First-principles data

| Formula | System | Functional | Remark | E<sub>B</sub>(Zn 2p3/2) (adsorbate-free surface E<sub>vac</sub> = 0, calibrated to one experimental line) [eV] |
|---|---|---|---|---|
| hydroxylated (0001) surface of wurtzite ZnO with 5.6 bridging OH groups per nm² | surface Zn atom (bonded to 3 O, and to C of the adsorbate; 1.0 Å below the adsorbate-free surface's top heavy atom) beside reacted InMe3 (split into C2H6In (on O) and CH3 (on Zn)), surface concentration Γ = 0.92 nm⁻² | PBEsol ΔSCF on r2SCAN+rVV10 geometries | its lab check passed, but had no case like this; the slab has an unscreened polarization field; the slab's own field lowers the top's lines by roughly 0.2 eV against the substrate's; its calibration, in a metal, may not carry over; other products may be lower | 1024.02 |